crystal & space group & system & method & remark & result \\
\hline
Ni9Sn2Sb & I4/mmm & +3% uniaxial strain along [100], other dimensions held & LDA & doubtful: the average over energy may be far from the value at the Fermi level itself, and can even change the other way & density of states within about 0.4 eV of the Fermi energy 0.942 states/eV per atom \\
α-PdCl$_{2}$ & - & same cell size and shape as CrCl$_{2}$ & PBEsol & doubtful & density of states within about 0.4 eV of the Fermi energy 0.320 states/eV per atom \\
RbAgCuBr4 & P42/mmc & +2% biaxial strain in the (100) plane & RPBE & - & density of states within about 0.4 eV of the Fermi energy 0.311 states/eV per atom; strain energy 1.835 meV atom⁻¹; mean in-plane normal stress in the tension-positive convention 0.403 GPa \\
NiTe & Cmcm & - & TPSS & - & density of states within about 0.4 eV of the Fermi energy 0.609 states/eV per atom \\